{"formula": "H–Si(100)(2×1) with one Si–H bond per dimer atom", "case": "band of the bend of SiH bonded to three Si (10 modes per cell) at the reacting site before the step Si-H* + MoCl5 → Si-MoCl4* + HCl, simulation cell of 1.2 nm²", "xc": "r²SCAN+rVV10", "ω_harm (lowest mode of the band) [cm-1]": 598, "upper end of the band's harmonic frequency range [cm-1]": 638}